Computed values

| Compound | Symmetry | Method | Result |
|---|---|---|---|
| NbFeGa | P-62m | DFT (r2SCAN) | G-modulus 82.0 GPa; modulus of elasticity 207 GPa; Poisson's ratio 0.26; crystal density 8.34 g/cm3; bulk modulus of elasticity 146 GPa; Ranganathan–Ostoja-Starzewski anisotropy index 0.20 |
| LaPd₂Au₃ | Imm2 | DFT (r2SCAN) | enthalpy of formation -0.69 eV/atom |
| C₁₆H₈Cl₂N₆NiO₄ | P-1 | r²SCAN+rVV10 | elastic stiffness constant C45 -5.9 GPa; elastic stiffness constant C46 -0.2 GPa; elastic stiffness constant C56 1.9 GPa |
| K2Pb2O3 | I213 | r²SCAN shifted to the HSE06 gap | direct contribution to the absorption coefficient at 589 nm 0.00 per μm; ideal solar cell efficiency for a 0.5 μm thick absorber with direct absorption only 12.1 % |
| PbAcO₂I | P2₁/m | r²SCAN+rVV10 shifted to the HSE06 gap | threshold energy for direct absorption of 1 per micrometer 4.31 eV; calculated energy difference ΔE (absorption onset minus band gap) 0.43 eV; threshold energy for direct absorption of 10 per micrometer 4.67 eV; direct contribution to the absorption coefficient at 589 nm 0.00 per μm; ideal solar cell efficiency for a 0.5 μm thick absorber with direct absorption only 0.0 % |
| La₃Y₂Ga₃O₁₂ | Ia-3d | r²SCAN shifted to the HSE06 gap | long-wavelength refractive index 1.91; electronic dielectric constant 3.64; index of refraction n for 589 nm light 1.94; Abbe no. 44; threshold energy for direct absorption of 1 per micrometer 4.85 eV; calculated energy difference ΔE (absorption onset minus band gap) 0.05 eV |
| Ti6In2N | P4/mmm | DFT (r2SCAN) | saturation magnetic polarisation Js 0.38 T; electron spin polarisation at εF 2 % |
| Rb₃PaO₄ | Cmmm | DFT (r2SCAN) | enthalpy of formation -2.59 eV/atom |
| Rb₂ReBr₅Cl | I4mm | r²SCAN+rVV10 | abs(m_spin) on Re (SOC) 1.78 μ_B |
| Mg₇Sb | Fm-3m | DFT (r2SCAN) | unscreened plasma frequency 5.56 eV; RMS Fermi velocity 8.71 ×10⁵ m/s; product of resistivity and mean free path 14.4 ×10⁻¹⁶ Ω m² |
| NaTi₄O₈ | P-1 | r²SCAN+U shifted to the HSE06 gap | calculated energy difference ΔE (absorption onset minus band gap) 0.03 eV; threshold energy for direct absorption of 10 per micrometer 1.19 eV; direct contribution to the absorption coefficient at 589 nm 9.9 per μm; ideal solar cell efficiency for a 0.5 μm thick absorber with direct absorption only 30.2 % |
| NaS₃ | P2₁/c | r²SCAN + SOC | valence-band spin-splitting energy 0.00 meV; linear spin-splitting coefficient for holes 0.00 eV Å; conduction-band spin splitting Δc 0.00 meV; CB spin-splitting coefficient α 0.00 eV Å |
| Sc12C5O | C2/m | DFT (r2SCAN) | elastic stiffness constant C46 -11.9 GPa |
| GdScZn₄ | P6/mmm | DFT (r2SCAN) | enthalpy of formation -0.42 eV/atom |
| BaCoGe | Cmme | r²SCAN + SOC | mL(Co) with spins along the a direction 0.082 μ_B; Co orbital magnetic moment (spin quantization axis along b) 0.074 μ_B |
| La2PdS3 | C2/c | r²SCAN+rVV10 | EFG tensor eigenvalue Vzz for La 7.74 ×10²¹ V/m²; ηQ(La) 0.51; magnitude of the La quadrupole coupling constant 38.6 MHz; highest NQR transition frequency for La 8.04 MHz |